Calculated properties

| Compound | Case | Method | ZPVE [eV] | Lowest harmonic frequency [cm⁻¹] | Highest harmonic vibrational frequency [cm⁻¹] |
|---|---|---|---|---|---|
| gaseous TeMe(NCO)⁺ | doublet, cation of: (isocyanato)(methyl)tellurium | ωB97X-D3(BJ) | 1.366 | 80 | 3196 |